Simulation summary

InAlSe₃ [Cmc2₁, no. 36] by r²SCAN and r²SCAN+rVV10 (remark: signs depend on the cell's orientation) → linear EO (Pockels) coefficient r23 -3.66 pm/V, linear EO (Pockels) coefficient r33 -1.44 pm/V, linear EO (Pockels) coefficient r13 -1.13 pm/V, linear EO (Pockels) coefficient r42 -1.02 pm/V, linear EO (Pockels) coefficient r51 0.21 pm/V
ullmannite-type IrSbS by r2SCAN meta-GGA (remark: signs depend on the cell's orientation) → linear EO (Pockels) coefficient r41 0.40 pm/V
KBOC [R3m, no. 160] by r2SCAN meta-GGA (remark: signs depend on the cell's orientation) → linear EO (Pockels) coefficient r22 -0.96 pm/V, linear EO (Pockels) coefficient r13 0.36 pm/V, linear EO (Pockels) coefficient r51 0.22 pm/V, linear EO (Pockels) coefficient r33 0.07 pm/V
KZnAs [P6̄m2, no. 187] by r²SCAN and r²SCAN+rVV10 (remark: signs depend on the cell's orientation) → linear EO (Pockels) coefficient r22 -2.88 pm/V
cadmium germanium nitride [I4̄2d, no. 122] by r2SCAN meta-GGA (remark: signs depend on the cell's orientation) → linear EO (Pockels) coefficient r41 0.30 pm/V, linear EO (Pockels) coefficient r63 -0.02 pm/V
Ag₂BeSnS₄ [I4̄, no. 82] by r2SCAN meta-GGA (remark: signs depend on the cell's orientation) → linear EO (Pockels) coefficient r41 -4.19 pm/V, linear EO (Pockels) coefficient r63 -3.75 pm/V, linear EO (Pockels) coefficient r13 -3.21 pm/V, linear EO (Pockels) coefficient r51 -2.95 pm/V
BaAg₂GeSe₂S₂ [C2, no. 5] by r²SCAN and r²SCAN+rVV10 (remark: signs depend on the cell's orientation) → linear EO (Pockels) coefficient r32 3.95 pm/V, linear EO (Pockels) coefficient r12 -3.66 pm/V, linear EO (Pockels) coefficient r43 3.65 pm/V, linear EO (Pockels) coefficient r61 -2.95 pm/V, linear EO (Pockels) coefficient r41 -0.82 pm/V, linear EO (Pockels) coefficient r63 0.66 pm/V
Al₁₇O₂₁N₃ [P1, no. 1] by r2SCAN meta-GGA (remark: signs depend on the cell's orientation) → linear EO (Pockels) coefficient r31 -0.09 pm/V, linear EO (Pockels) coefficient r53 -0.08 pm/V, linear EO (Pockels) coefficient r22 -0.07 pm/V, linear EO (Pockels) coefficient r62 0.05 pm/V, linear EO (Pockels) coefficient r43 0.03 pm/V, linear EO (Pockels) coefficient r11 -0.02 pm/V
BaAlSi₅O₂N₇ [P1, no. 1] by r2SCAN meta-GGA (remark: signs depend on the cell's orientation) → linear EO (Pockels) coefficient r51 1.13 pm/V, linear EO (Pockels) coefficient r62 0.60 pm/V, linear EO (Pockels) coefficient r21 0.40 pm/V, linear EO (Pockels) coefficient r41 0.39 pm/V, linear EO (Pockels) coefficient r53 0.38 pm/V, linear EO (Pockels) coefficient r23 0.32 pm/V
TlBSe₃ [Cc, no. 9] by r2SCAN meta-GGA (remark: signs depend on the cell's orientation) → linear EO (Pockels) coefficient r62 5.69 pm/V, linear EO (Pockels) coefficient r51 5.51 pm/V, linear EO (Pockels) coefficient r13 4.09 pm/V, linear EO (Pockels) coefficient r33 -3.80 pm/V, linear EO (Pockels) coefficient r31 -3.22 pm/V, linear EO (Pockels) coefficient r11 -3.16 pm/V
SnO [Pca21] by r²SCAN and r²SCAN+rVV10 (remark: signs depend on the cell's orientation) → linear EO (Pockels) coefficient r23 -1.50 pm/V, linear EO (Pockels) coefficient r33 -1.46 pm/V, linear EO (Pockels) coefficient r13 -0.80 pm/V, linear EO (Pockels) coefficient r42 -0.36 pm/V, linear EO (Pockels) coefficient r51 -0.28 pm/V
Ti₃TeO₈ [P1, no. 1] by r2SCAN meta-GGA (remark: signs depend on the cell's orientation) → linear EO (Pockels) coefficient r22 4.52 pm/V, linear EO (Pockels) coefficient r42 -2.65 pm/V, linear EO (Pockels) coefficient r31 -2.30 pm/V, linear EO (Pockels) coefficient r11 -2.22 pm/V, linear EO (Pockels) coefficient r41 -2.10 pm/V, linear EO (Pockels) coefficient r51 2.10 pm/V
β-copper(I) iodide [P6₃mc, no. 186] by r²SCAN and r²SCAN+rVV10 (remark: signs depend on the cell's orientation) → linear EO (Pockels) coefficient r33 -1.24 pm/V, linear EO (Pockels) coefficient r13 0.44 pm/V, linear EO (Pockels) coefficient r51 0.38 pm/V
LiTlHPO3 [C2] by r²SCAN and r²SCAN+rVV10 (remark: signs depend on the cell's orientation) → linear EO (Pockels) coefficient r61 0.13 pm/V, linear EO (Pockels) coefficient r63 -0.08 pm/V
InPSeS₃ [P1, no. 1] by r²SCAN and r²SCAN+rVV10 (remark: signs depend on the cell's orientation) → linear EO (Pockels) coefficient r42 -3.55 pm/V, linear EO (Pockels) coefficient r43 1.21 pm/V, linear EO (Pockels) coefficient r32 1.16 pm/V, linear EO (Pockels) coefficient r22 1.16 pm/V, linear EO (Pockels) coefficient r11 0.98 pm/V, linear EO (Pockels) coefficient r53 0.59 pm/V
Ca₃MoN₄ [Pmn2₁, no. 31] by r2SCAN meta-GGA (remark: signs depend on the cell's orientation) → linear EO (Pockels) coefficient r33 1.64 pm/V, linear EO (Pockels) coefficient r13 -1.33 pm/V, linear EO (Pockels) coefficient r23 -0.95 pm/V, linear EO (Pockels) coefficient r51 -0.78 pm/V, linear EO (Pockels) coefficient r42 -0.20 pm/V
Cu2Ga2TeS3 [C2] by r2SCAN meta-GGA (remark: signs depend on the cell's orientation) → linear EO (Pockels) coefficient r43 2.87 pm/V, linear EO (Pockels) coefficient r32 2.50 pm/V, linear EO (Pockels) coefficient r63 2.05 pm/V, linear EO (Pockels) coefficient r52 1.95 pm/V, linear EO (Pockels) coefficient r41 1.91 pm/V, linear EO (Pockels) coefficient r22 1.85 pm/V
Ba2Y3Si2O8F5 [Pba2] by r2SCAN meta-GGA (remark: signs depend on the cell's orientation) → linear EO (Pockels) coefficient r42 0.91 pm/V, linear EO (Pockels) coefficient r23 0.78 pm/V, linear EO (Pockels) coefficient r33 0.48 pm/V, linear EO (Pockels) coefficient r51 -0.19 pm/V, linear EO (Pockels) coefficient r13 -0.11 pm/V
KYP4O12 [P21] by r2SCAN meta-GGA (remark: signs depend on the cell's orientation) → linear EO (Pockels) coefficient r43 -0.74 pm/V, linear EO (Pockels) coefficient r32 -0.61 pm/V, linear EO (Pockels) coefficient r22 -0.38 pm/V, linear EO (Pockels) coefficient r41 0.16 pm/V, linear EO (Pockels) coefficient r12 -0.16 pm/V, linear EO (Pockels) coefficient r52 0.11 pm/V
BaSrMgTeO₆ [F4̄3m, no. 216] by r2SCAN meta-GGA (remark: signs depend on the cell's orientation) → linear EO (Pockels) coefficient r41 -0.95 pm/V
ordered Ba₁.₅Sr₀.₅ZnWO₆ [R3m, no. 160] by r2SCAN meta-GGA (remark: signs depend on the cell's orientation) → linear EO (Pockels) coefficient r22 0.60 pm/V, linear EO (Pockels) coefficient r33 -0.55 pm/V, linear EO (Pockels) coefficient r51 0.53 pm/V, linear EO (Pockels) coefficient r13 0.34 pm/V
LiHgPO₄ [P4̄2₁m, no. 113] by r2SCAN meta-GGA (remark: signs depend on the cell's orientation) → linear EO (Pockels) coefficient r41 2.57 pm/V, linear EO (Pockels) coefficient r63 1.05 pm/V
Pb2ZrTiO6 [Cm] by r2SCAN meta-GGA (remark: signs depend on the cell's orientation) → linear EO (Pockels) coefficient r53 25.2 pm/V, linear EO (Pockels) coefficient r33 -11.9 pm/V, linear EO (Pockels) coefficient r11 9.92 pm/V, linear EO (Pockels) coefficient r23 -7.78 pm/V, linear EO (Pockels) coefficient r13 5.15 pm/V, linear EO (Pockels) coefficient r31 4.69 pm/V
CuH₁₀C₁₀P₂O₂I [C2, no. 5] by r²SCAN and r²SCAN+rVV10 (remark: signs depend on the cell's orientation) → linear EO (Pockels) coefficient r52 -0.38 pm/V, linear EO (Pockels) coefficient r43 0.22 pm/V
half-Heusler ScNiSb by r2SCAN meta-GGA (remark: signs depend on the cell's orientation) → linear EO (Pockels) coefficient r41 1.35 pm/V
Mg₃GeTe₄ [I4̄2m, no. 121] by r²SCAN and r²SCAN+rVV10 (remark: signs depend on the cell's orientation) → linear EO (Pockels) coefficient r41 0.57 pm/V, linear EO (Pockels) coefficient r63 -0.41 pm/V
Ag₃VS₄ [P4̄3m, no. 215] by r²SCAN and r²SCAN+rVV10 (remark: signs depend on the cell's orientation) → linear EO (Pockels) coefficient r41 -0.38 pm/V
In₃AsP₂ [Cc, no. 9] by r²SCAN and r²SCAN+rVV10 (remark: signs depend on the cell's orientation) → linear EO (Pockels) coefficient r33 3.13 pm/V, linear EO (Pockels) coefficient r21 2.21 pm/V, linear EO (Pockels) coefficient r62 2.21 pm/V, linear EO (Pockels) coefficient r11 -2.20 pm/V, linear EO (Pockels) coefficient r42 -1.58 pm/V, linear EO (Pockels) coefficient r23 -1.58 pm/V
CdSe [R3m] by r²SCAN and r²SCAN+rVV10 (remark: signs depend on the cell's orientation) → linear EO (Pockels) coefficient r33 -4.20 pm/V, linear EO (Pockels) coefficient r13 2.03 pm/V, linear EO (Pockels) coefficient r51 1.99 pm/V, linear EO (Pockels) coefficient r22 -1.10 pm/V
BaCaMgAsP [Cmc21] by r²SCAN and r²SCAN+rVV10 (remark: signs depend on the cell's orientation) → linear EO (Pockels) coefficient r33 4.71 pm/V, linear EO (Pockels) coefficient r13 -1.19 pm/V, linear EO (Pockels) coefficient r42 -1.08 pm/V, linear EO (Pockels) coefficient r23 -0.89 pm/V, linear EO (Pockels) coefficient r51 -0.18 pm/V
zinc oxide [P6₃mc, no. 186] by r2SCAN meta-GGA (remark: signs depend on the cell's orientation) → linear EO (Pockels) coefficient r33 4.28 pm/V, linear EO (Pockels) coefficient r13 -2.13 pm/V, linear EO (Pockels) coefficient r51 -2.01 pm/V
SrCl2·6H2O [P321] by r²SCAN and r²SCAN+rVV10 (remark: signs depend on the cell's orientation) → linear EO (Pockels) coefficient r11 -0.80 pm/V, linear EO (Pockels) coefficient r41 0.67 pm/V